At the ωB97X-D3(BJ) level, the gas-phase oxidative addition TaHCp2 + NH3 → TaH2(NH2)Cp2 shows a Hirshfeld charge of Ta in the first reactant of 0.24 e, a length of the reacting N–H bond in the second reactant of 1.01 Å, a MBO of the reacting N–H bond in reactant 2 of 1.00 and a q(N) (Hirshfeld, second reactant) of -0.33 e.